TePBr in No. 156; LDA; calculated minimum vertical band gap: 0.687 eV
CeSnO4 in P4/nmm, 2 + 2 superlattice; LAK; electron effective mass m*: 0.35 m0